First-principles data

* orthorhombic AlN (aluminium nitride) (Pnnm), wavelength: 170, thickness: 2000, diameter: 80, bias: 5, gap: HSE06, bands: semilocal: a photodiode's simulation (drift-diffusion, with HSE06's gap and AMSET on r²SCAN's bands) quantum efficiency at 170 nm 100 %